Simulation summary

According to HSE06, the Pb_Cu defect (site 1 of 2) in AlCu2InO4 (Pmma, No. 51) (1 in 8) (remark: doubtful: it includes the strain energy of another functional's geometry) has a substitution energy of 1.90 eV.
At the SOGGA level, the Ta_Ca defect (site 2 of 3) in Ag3Ca2Mg (P-3m1, No. 164) (1 in 12) (remark: doubtful: it includes the strain energy of another functional's geometry) shows a substitution energy of 2.01 eV.